{"compound": "Si-III", "method": "WC", "remark": "doubtful: it includes the strain energy of another functional's geometry", "relative energy (diamond lattice taken as zero) [meV atom⁻¹]": 124.2}
{"compound": "R8 Sn", "method": "LDA (VWN)", "remark": "doubtful: it includes the strain energy of another functional's geometry", "relative energy (diamond lattice taken as zero) [meV atom⁻¹]": 45.07}
{"compound": "graphite (C)", "space_group": "P63/mmc", "method": "DFT (PBE)", "remark": "doubtful: it includes the strain energy of another functional's geometry", "relative energy (diamond lattice taken as zero) [meV atom⁻¹]": -121.7}